First-principles data

[DFT-r2SCAN] ilmenite-type MgSnO₃ (10-14) surface (space group R-3, #148), terminated by a half-occupied layer of O, with 2 O and MgSn beneath: outer atoms move out from slab middle (O) = -0.02 Å
[DFT-r2SCAN] tetragonal Bi₂O₃ (space group P-42₁c, #114), point defect V_O⁰, Wyckoff position 4d at (0, 0.5, 0.4), in the O-rich limit: defect formation energy = 3.15 eV
[DFT-r2SCAN] tetragonal Rh₄In₃Ga (1 0 4) surface (space group P4/mmm, #123), Rh₄In₃Ga-terminated, with Rh₄In₃Ga beneath: tensile surface stress averaged over directions = 3.3 N/m
[DFT-HSE06] rhombohedral LaAlO₃ (space group R-3c, #167), Ta diffusing interstitially, rhombohedral, 5+ charge state (remark: In r2SCAN a form with the displaced host atom further from the guest, or the host further rearranged, lies up to 0.7 eV below the lowest compact form): migration barrier (in all three dimensions) = 4.07 eV